DFT results

r2SCAN run on ordered PbS0.8Se0.2 (No. 12), neutral lead monovacancy (V_Pb) (next to 5 S and 1 Se), relative to the pure elements, supercell of 30 atoms (remark: doubtful: it includes the strain energy of another functional's geometry) finished: defect formation energy = 2.41 eV